DFT results

| formula | symmetry | system | theory | remark | result |
|---|---|---|---|---|---|
| the reaction Ru(EtCp)(dmpd)* → Ru(CH3C(CH)CHC(CH2)CH3)(EtCp)* + H* on Ru(0001) precovered with 7.5 NH per nm² | - | 1.59 nm² cell, dmpd: 2,4-dimethylpentadienyl | harmonic transition-state theory on rev-vdW-DF2 | this method missed its lab check on clean surfaces' barriers; may be too fast, as any rise to the separated fragments isn't counted | lg(k_fwd/s⁻¹) at 200 °C 7.9; lg(k_fwd/s⁻¹) at 300 °C 8.8; lg(k_fwd/s⁻¹) at 400 °C 9.4 |
| amorphous InGaZnO4 quenched at 3 K/ps | - | In atom (with a share of the trapped electrons; neighbours O at 2.27, 2.30, 2.35, 2.44 and 2.51 Å; H at 2.03 Å; nearest metal Ga at 2.73 Å; 1.74 Å from the defect) at an O vacancy holding one H (charge -1; as H on metal; the missing O was bonded to 2 In and 1 Ga; nearest metals Ga at 1.7 Å, In at 1.8 Å, In at 2.2 Å, Ga at 3.3 Å and Zn at 3.5 Å) | r²SCAN | a learned potential made the glass; it may ionize in a larger cell; metals trap two of the electrons, and in HSE06 such forms are almost never as stable as charge +1 | Δn_s in the atomic sphere relative to the same atom without the defect 0.10 |
| W(110) bearing 0.9 terrace Cl per nm² | - | etch step *WO2Cl + *Cl → WO2Cl2(g) (the W is an adatom, and takes Cl from the terrace), 1.13 nm² slab cell | transition-state theory on RPBE//r2SCAN+rVV10 | not checked against measurements; a higher saddle may lie on the way; the products lie above the transition state | log10 of the rate coefficient in s⁻¹ for crossing the activation barrier from an intermediate, 25 °C -3.9; log10 of the rate coefficient in s⁻¹ for crossing the activation barrier from an intermediate, 250 °C 3.3; log10 of the rate coefficient in s⁻¹ for crossing the activation barrier from an intermediate, 600 °C 7.1 |
| amorphous indium gallium zinc oxide with an atomic ratio of In:Ga:Zn = 2:1:2 | - | H atom (neighbours Zn at 1.78 Å (which has 4 O), In at 2.18 Å (4 O); nearest O at 2.37 and 2.42 Å) with the most spin in its sphere at an O vacancy holding two H (charge +1; as two H on metals; the missing O was bonded to 3 In and 1 Zn; nearest metals In at 2.0 Å, Zn at 2.1 Å, In at 2.3 Å, In at 2.5 Å and Zn at 3.6 Å) | HSE06 on r2SCAN geometries | a learned potential made the glass; the structure isn't a minimum in HSE06; this form is never the stable one in HSE06 | local s spin magnetization inside the PAW sphere 0.231 electrons |
| gas-phase reaction NH3 + cyclo[CH2SiH2CH2SiH2] → CH3SiH2CH2SiH2NH2 | - | second reactant: a molecular model of a carbosilane ring of two Si; surface modeled: a low-k organosilicate | CCSD(T)//ωB97X-D3(BJ) | not checked against measurements | enthalpy change from reactants to products at 298 K -129.9 kJ/mol |
| scission of Al(CH3)2F* into Al(CH3)2* and F* on γ-TiAl(110) terminated by Al | - | - | r2SCAN+rVV10//rev-vdW-DF2 | this method puts whole depositions too far uphill; the slab's lower magnetic state isn't used | energy of reaction with all species adsorbed separately 0.74 eV |
| NH3 adsorbed on α-cristobalite SiO2(101) with 4.9 NH2 per nm² | - | coverage 0.61 per nm², intact | r2SCAN+rVV10 | the surface is metastable, as it has a lower form | shortest N-H···N hydrogen bond length, from surface H to acceptor N 2.23 Å; largest change in N–H bond distance upon adsorption 0.004 Å |
| amorphous ternary oxide containing gallium and zinc in a mole ratio of 1 to 5 | - | Zn atom (bonded to 4 O; 2.60 Å from the defect) at interstitial H (charge -1; as a hydroxyl; nearest metals Zn at 2.5 Å, Zn at 2.5 Å, Zn at 2.6 Å, Zn at 2.6 Å and Zn at 3.1 Å) | r²SCAN | not checked against measurements; a learned potential made the glass; metals trap two of the electrons, and in HSE06 such forms are almost never as stable as charge +1; includes a lasting rearrangement of the glass; without the cell's charged background, about 0.2 eV higher per unit of positive charge; with the core hole its sign may differ | Zn 1s binding energy shift without final-state effects, relative to the Zn average in the defect-free film 0.42 eV; Zn 1s BE shift (initial state only, same atom, defective minus pristine) 0.35 eV |
| 4H-silicon carbide | P6_3mc, hexagonal | complex formed by a phosphorus-for-silicon substitution and the carbon self-interstitial, 4H polytype, charge -1, on the Si site with 4 C at 1.89 to 1.90 Å, atom: C with 1 C at 1.46 Å, 1 P at 1.62 Å and 2 Si at 1.93 to 2.08 Å, part of the defect | r2SCAN ΔSCF | such values missed their lab check | C 1s core-level shift with respect to the site-averaged pristine bulk value -1.53 eV; initial-state component of the C 1s XPS chemical shift, referenced to the mean of all carbon sites in the defect-free crystal -1.35 eV; final-state contribution to the C 1s core-level shift relative to the average over C sites in the perfect crystal -0.18 eV |
| amorphous HfO2 film on a monolayer of WS2 | - | O dangling bond (backed by two Hf) (charge -1; 1.2 Å into the amorphous HfO2 from the interface; nearest its centre are O at 0.0 Å, Hf at 1.9 Å and Hf at 2.0 Å) in a stack | PBEsol on HSE06+D3(BJ) geometries | atoms' shifts narrowly missed their lab check; one small model of the interface | initial-state O 1s binding energy shift due to the defect, for a single atom 0.0 Å from the defect centre -1.51 eV; initial-state Hf 4f binding energy shift due to the defect, for a single atom 1.9 Å from the defect centre -0.36 eV; initial-state Hf 4f binding energy shift due to the defect, for a single atom 2.0 Å from the defect centre -0.50 eV; initial-state O 1s binding energy shift due to the defect, for a single atom 2.6 Å from the defect centre -0.42 eV; initial-state O 1s binding energy shift due to the defect, for a single atom 2.9 Å from the defect centre -0.18 eV; defect-induced O 1s core-level binding energy shift (initial-state approximation, mean of 2 atoms at 3.1 Å from the defect centre) -0.20 eV |
| silicon nitride wet-etch step in which aqueous F⁻ with NH4⁺ breaks the Si-N bond of the model cluster Si(NHSiH3)2F-NHSiH3 | - | 3 extra explicit H2O, [preassociated etchant] = 1 M, associative mechanism | r2SCAN-D4/SMD//B3LYP-D4 | this method missed its lab check | ΔG(separated reactants → reactant complex) at 25 °C 18.8 kJ/mol; G(TS1) − G(separated reactants) for Si–F formation at 25 °C 38.9 kJ/mol; ΔG(INT1, adduct) at 25 °C relative to separated reactants 2.8 kJ/mol; ΔG(separated reactants → TS2) at 25 °C (H transfer) 16.5 kJ/mol; ΔG(separated reactants → adduct Int2) at 25 °C 18.2 kJ/mol; relative Gibbs energy of TS3 (Si-N scission, 25 °C, separated reactants = 0) 35.4 kJ/mol |
| the gas-phase reaction WF6 + SiH4 → WHF5 + SiH3F | - | - | PBE0-D3(BJ) | - | absolute wavenumber of the transition state's imaginary normal mode 174 cm⁻¹; transition-state Si-H bond length (bond being broken) 1.682 Å; transition-state W-F bond length (bond being broken) 2.085 Å; transition-state W-H bond length (bond being formed) 1.825 Å; transition-state F-Si bond length (bond being formed) 1.866 Å |
| otherwise bare Si(001)-2×1 with a single-atomic-layer Ge termination | - | reaction GeH2* → Ge* + H2(g) (elimination from an adsorbed fragment; the group's H leaves with one of its own H atoms) bridging the two atoms of one dimer (Ge and Ge), in-plane supercell area 2.36 nm² | HSE06-D3(BJ)//r2SCAN+rVV10 | not checked against measurements; the surface rearranged as it relaxed | energy barrier 1.09 eV; activation energy of the reverse reaction starting from the adsorbed products 0.52 eV |
| an isolated pair of neutral Br and Hf atoms | - | lowest electronic state found, relative to the separate atoms | scalar-relativistic LDA | not checked against measurements | interatomic potential energy U(r) at r = 0.8 Å 508.7 eV; interatomic potential energy U(r) at r = 0.9 Å 313.8 eV; interatomic potential energy U(r) at r = 1 Å 197.9 eV |
| Nb (niobium) | Im-3m, cubic | screw dislocations with b = 1/2⟨111⟩, slip vector 1/2⟨111⟩, line sense along ⟨111⟩, arrayed dipoles with a core-to-core spacing of 24 Å | PBEsol | not checked against measurements | dislocation core energy per unit length (core radius r_c = b) 0.167 eV/Å; dislocation line energy (core + elastic) 0.390 eV/Å; coefficient of ln(R/r_c) in the elastic energy per unit length 0.141 eV/Å; dislocation formation volume per unit length 1.9 Å³/Å |
| face-centered cubic gold | - | - | LAK | not checked against measurements | ballistic conductance per unit area across the (001) plane 0.870 ×10¹⁵ S/m²; ballistic conductance per unit area across the (110) plane 0.905 ×10¹⁵ S/m²; ballistic conductance per unit area across the (111) plane 0.850 ×10¹⁵ S/m²; orientation-averaged ballistic conductance per unit area 0.882 ×10¹⁵ S/m² |